First-principles data

Crystal	Space group	System	Functional	Remark	Result
HfZrO4	Pc	W on Hf's site next to interstitial O, polar orthorhombic phase, Hf and Zr in alternate (001) planes, charge -1, spin 1/2, about C1 symmetry, nucleus: O with 1 W at 1.99 Å, 1 Hf at 2.11 Å and 1 Zr at 2.16 Å, part of the defect, 1.99 Å from the atom with the most spin	r²SCAN on HSE06 geometries	-	¹⁷O quadrupolar coupling constant C_Q -3.45 MHz; Voronoi spin population of the atom 0.052 electrons
m-HfO2	-	Hf-site Pd, charge -3, spin 1/2, about C1 symmetry, nucleus: O with 2 Hf at 1.95 to 2.02 Å and 1 Pd at 2.15 Å, 2.15 Å from the atom with the most spin	r²SCAN on HSE06 geometries	-	¹⁷O quadrupolar coupling constant C_Q -1.21 MHz; Voronoi spin population of the atom 0.059 electrons
rock-salt MgO	-	Mg-site Sc paired with Mg-site Ti, charge +1, spin 1, about C2v symmetry, nucleus: O with 5 Mg at 2.08 to 2.12 Å and 1 Ti at 2.16 Å, 2.16 Å from the atom with the most spin, mean of 2 alike	r²SCAN on HSE06 geometries	the sign means little, as η is near 1	¹⁷O quadrupolar coupling constant C_Q 0.36 MHz
alpha-Al2O3	-	Al-site Hf paired with an Al-site vacancy, charge -1, spin 1/2, about C1 symmetry, nucleus: O with 3 Al at 1.76 to 1.84 Å, 2.7 Å from the atom with the most spin	r²SCAN on HSE06 geometries	-	¹⁷O quadrupolar coupling constant C_Q 3.71 MHz; Voronoi spin population of the atom 0.031 electrons
hafnon (HfSiO4)	-	Si-site P paired with Hf-site Ti, charge -2, spin 1/2, about C1 symmetry, nucleus: O with 1 Si at 1.62 Å, 1 Ti at 2.05 Å and 1 Hf at 2.21 Å, 2.05 Å from the atom with the most spin	hybrid DFT (HSE06)	the sign means little, as η is near 1	¹⁷O quadrupolar coupling constant C_Q 2.57 MHz; η 0.99
zincite (ZnO)	-	O-site Te, charge +1, spin 1/2, about C1 symmetry, nucleus: O with 4 Zn at 1.95 to 2.01 Å, 3.18 Å from the atom with the most spin	r²SCAN on HSE06 geometries	-	¹⁷O quadrupolar coupling constant C_Q -1.25 MHz; Voronoi spin population of the atom 0.093 electrons
monoclinic InGaZnO4	P2/m	O-site N paired with O-site N, Ga and Zn ordered in rows, charge +1, spin 1/2, on the O site with 2 Ga and 2 Zn at a mean 1.99 Å and the O site with 2 Ga and 2 Zn at a mean 1.99 Å, about C2h symmetry, nucleus: O with 1 Zn at 2.01 Å and 3 In at 2.17 to 2.20 Å, 3.44 Å from the atom with the most spin, mean of 4 alike	r²SCAN on HSE06 geometries	-	¹⁷O quadrupolar coupling constant C_Q -1.13 MHz; Voronoi spin population of the atom 0.005 electrons
bixbyite In2O3	Ia-3	Ga on In's site next to interstitial O, charge +1, spin 1/2, on the In site with 6 O at a mean 2.19 Å, about C1 symmetry, nucleus: O with 1 Ga at 1.96 Å and 3 In at 2.18 to 2.29 Å, 2.57 Å from the atom with the most spin	DD-PBE0 on HSE06 geometries	the sign means little, as η is near 1	¹⁷O quadrupolar coupling constant C_Q 2.14 MHz
monoclinic ZrO2	P2_1/c	Zr-site Ga, charge +2, spin 3/2, about C1 symmetry, nucleus: O with 3 Zr at 2.06 to 2.14 Å, 4.72 Å from the atom with the most spin	r²SCAN on HSE06 geometries	a lower, rearranged state exists	¹⁷O quadrupolar coupling constant C_Q -0.83 MHz; Voronoi spin population of the atom 0.082 electrons
beta-Ga2O3	C2/m	Hf on Ga's site next to Mg on Ga's site, charge +1, spin 1/2, on the Ga site with 6 O at a mean 2.00 Å and the Ga site with 6 O at a mean 2.00 Å, about C1 symmetry, nucleus: O with 3 Ga at 1.84 to 1.96 Å, 3.03 Å from the atom with the most spin	r²SCAN on HSE06 geometries	-	¹⁷O quadrupolar coupling constant C_Q 4.17 MHz; Voronoi spin population of the atom 0.043 electrons
w-AlN	-	Al-site Ga paired with N-site O, charge 0, spin 1/2, about Cs symmetry, nucleus: O with 3 Al at 1.81 to 1.83 Å, part of the defect, 2.51 Å from the atom with the most spin	r²SCAN on HSE06 geometries	this charge is never the stable one	¹⁷O quadrupolar coupling constant C_Q 3.01 MHz; Voronoi spin population of the atom 0.153 electrons
rutile (TiO2)	-	Ti-site Hg, charge -1, spin 1/2, about Ci symmetry, nucleus: O with 3 Ti at 1.93 to 1.99 Å, 4.59 Å from the atom with the most spin, mean of 4 alike	r²SCAN on HSE06 geometries	this charge is never the stable one	¹⁷O quadrupolar coupling constant C_Q 1.37 MHz; Voronoi spin population of the atom 0.016 electrons
cubic Y2O3	Ia-3	Y-site Al, charge -1, spin 1/2, on the Y site with 6 O at a mean 2.28 Å, about C1 symmetry, nucleus: O with 4 Y at 2.21 to 2.37 Å, 2.37 Å from the atom with the most spin	r²SCAN on HSE06 geometries	-	¹⁷O quadrupolar coupling constant C_Q -0.90 MHz; Voronoi spin population of the atom 0.054 electrons
orthorhombic Si2N2O	Cmc2_1	Si-site Ni, charge 0, spin 2, about C1 symmetry, nucleus: O with 2 Si at 1.61 to 1.63 Å, 3.77 Å from the atom with the most spin	r²SCAN on HSE06 geometries	-	¹⁷O quadrupolar coupling constant C_Q -4.93 MHz; Voronoi spin population of the atom 0.021 electrons
α-quartz SiO2	-	Si-site Al paired with O-site S, charge +2, spin 1/2, about C1 symmetry, nucleus: O with 2 Si at 1.59 to 1.64 Å, 3.05 Å from the atom with the most spin	r²SCAN on HSE06 geometries	-	¹⁷O quadrupolar coupling constant C_Q -5.58 MHz; Voronoi spin population of the atom 0.015 electrons
antiferrodistortive SrTiO3	-	Sr-site Na paired with Ti-site Sc, charge -1, spin 1/2, about C1 symmetry, nucleus: O with 2 Ti at 1.90 to 2.08 Å and 2 Sr at 2.64 to 2.67 Å, 2.6 Å from the atom with the most spin	r²SCAN on HSE06 geometries	this charge is never the stable one; some of the distortion may be the host's own	¹⁷O quadrupolar coupling constant C_Q -2.24 MHz; Voronoi spin population of the atom 0.128 electrons